{"compound": "L12 CrNi3", "method": "optB88-vdW+SOC", "electronic density of states near the Fermi level (within about 0.2 eV) [states/eV per atom]": 1.182, "highest spin magnetic moment among all atomic sites [Bohr magnetons]": 2.128, "max. abs. orbital moment on a single atom [Bohr magnetons]": 0.010}
{"compound": "TiVMoRu", "space_group": "F-43m", "system": "using the TiVMoCo cell parameters", "method": "HSE06 hybrid DFT", "electronic density of states near the Fermi level (within about 0.2 eV) [states/eV per atom]": 0.638, "average Fermi velocity [10⁵ m/s]": 4.968}
{"compound": "NbF4", "space_group": "I4/mmm", "system": "under uniaxial strain of +2% in the [100] direction, other dimensions fixed", "method": "r²SCAN+rVV10+SOC", "electronic density of states near the Fermi level (within about 0.2 eV) [states/eV per atom]": 0.385, "E_strained − E_unstrained [meV per atom]": 4.450, "uniaxial normal stress (compression negative) [GPa]": 5.603}
{"compound": "CoAg2Cu", "space_group": "P4/mmm", "method": "PBEsol+SOC", "electronic density of states near the Fermi level (within about 0.2 eV) [states/eV per atom]": 0.918, "highest spin magnetic moment among all atomic sites [Bohr magnetons]": 1.799, "max. abs. orbital moment on a single atom [Bohr magnetons]": 0.147}
{"compound": "Ni2AuPb", "space_group": "P4/mmm", "method": "HSE06 hybrid DFT", "electronic density of states near the Fermi level (within about 0.2 eV) [states/eV per atom]": 0.317, "average Fermi velocity [10⁵ m/s]": 6.608}
{"compound": "Ti2AgAl3", "space_group": "Cmmm", "method": "DFT (PBEsol)", "electronic density of states near the Fermi level (within about 0.2 eV) [states/eV per atom]": 0.494, "arithmetic mean of the Voigt and Reuss shear moduli [GPa]": 68.27, "Hill Young's modulus EH [GPa]": 172.0, "νH": 0.260, "longitudinal acoustic velocity (polycrystalline average) [km/s]": 6.496, "polycrystalline transverse sound velocity [km/s]": 3.700}
{"compound": "MoNi", "space_group": "P4/nmm", "method": "MS-B86bl", "electronic density of states near the Fermi level (within about 0.2 eV) [states/eV per atom]": 1.142, "average Fermi velocity [10⁵ m/s]": 2.170}
{"compound": "La4Sc", "space_group": "R-3m", "system": "at 2 GPa", "method": "rMS-RPBEl", "electronic density of states near the Fermi level (within about 0.2 eV) [states/eV per atom]": 1.542}